First-principles data

At the transition-state theory on r2SCAN+rVV10 level, the reaction O-H* + Hf(NEtMe)4 → O-Hf(NEtMe)3* + HNEtMe (Hf(NEtMe)4 = tetrakis(ethylmethylamido)hafnium) at a full inhibitor layer of bis(dimethylamino)dimethylsilane (bound by SiMe2(NMe2)2 + H* → SiC4H12N* + C2H7N; 2.1 per nm²), less one molecule per cell, on amorphous SiO$_2$ surface with an OH density of 4.1 nm⁻² (1.45 nm² cell, gas at 10 Pa) (remark: not checked against measurements; one patch of a glass that a learned potential made; the reference layer relaxed to a lower form; the slab has a lower form; with estimated vibrations) shows an Arrhenius activation energy referenced to the adsorbed state at 250 °C of 0.21 eV, a log10(A / s⁻¹) for the reaction from the adsorbed state at 250 °C of 13.3, a log10 of the surface reaction rate constant relative to the adsorbed state, k in s⁻¹, T = 250 °C of 11.2, a log10 of the backward rate constant (s⁻¹) at 250 °C of 3.5 and a log10 of the reaction probability per surface collision at 250 °C of -1.8.